Simulation summary

Within a switching path (energies and Berry phases in r2SCAN+rVV10), ordered Mg0.2Zn0.8Se (space group P3m1) is found to have an ideal polarisation reversal field of 63.6 MV/cm.
Within a switching path (energies and Berry phases in r2SCAN), CdBeSe2 (space group Pna21) is found to have an ideal polarisation reversal field of 37.0 MV/cm.